First-principles data

48.5BaO–21.2Al₂O₃–30.3SiO₂ glass (mol%) was studied in r²SCAN with HSE06's shift (remark: a learned potential made the glass), where its computed E_Tauc equals 5.58 eV and its RI at 633 nm equals 1.676.
amorphous As27Ge22Te36Se15 was studied in r²SCAN with HSE06's shift (remark: a learned potential made the glass; this method failed a lab check: Tauc gap, between like materials), where its computed E_Tauc equals 0.789 eV.
Within r²SCAN with HSE06's shift, 13TiO₂–87TeO₂ glass (mol%) (remark: a learned potential made the glass) is found to have a computed E_Tauc of 3.59 eV and a RI at 633 nm of 2.227.
Within r²SCAN with HSE06's shift, Sb₄₆Te₂₉S₂₅ glass (remark: a learned potential made the glass; this method failed a lab check: Tauc gap, between like materials) is found to have a computed E_Tauc of 0.734 eV.
Al₀.₄₈Zr₀.₃₁La₀.₂₁O₁.₃₅₂N₀.₂₀₂ glass was studied in r²SCAN with HSE06's shift (remark: a learned potential made the glass), where its computed E_Tauc equals 4.24 eV and its RI at 633 nm equals 2.035.
Within r²SCAN with HSE06's shift, Sb₃₈Ge₂₃Te₃₉ glass (remark: a learned potential made the glass; this method failed a lab check: Tauc gap, between like materials) is found to have a computed E_Tauc of 0.290 eV.
55.7SiO₂–30.7SrO–13.6B₂O₃ glass (mol%) was studied in r²SCAN with HSE06's shift (remark: a learned potential made the glass), where its computed E_Tauc equals 6.47 eV and its RI at 633 nm equals 1.569.
Within r²SCAN with HSE06's shift, 20.5Al₂O₃–28.9ZrO₂–26.5TiO₂–24.1SiO₂ glass (mol%) (remark: a learned potential made the glass) is found to have a computed E_Tauc of 4.64 eV and a RI at 633 nm of 1.905.
amorphous Al oxynitride with 30% N was studied in r²SCAN with HSE06's shift (remark: a learned potential made the glass), where its computed E_Tauc equals 4.42 eV and its RI at 633 nm equals 1.800.
amorphous Ge32As28Se22S18 was studied in r²SCAN with HSE06's shift (remark: a learned potential made the glass; this method failed a lab check: Tauc gap, between like materials), where its computed E_Tauc equals 1.08 eV.
Within r²SCAN with HSE06's shift, 48.8Al₂O₃–27.2MgO–11.2P₂O₅–12.8SiO₂ glass (mol%) (remark: a learned potential made the glass) is found to have a computed E_Tauc of 5.90 eV and a RI at 633 nm of 1.628.
Within r²SCAN with HSE06's shift, 78.3HfO₂–15.9GeO₂–5.8Nb₂O₅ glass (mol%) (remark: a learned potential made the glass) is found to have a computed E_Tauc of 4.64 eV and a RI at 633 nm of 2.044.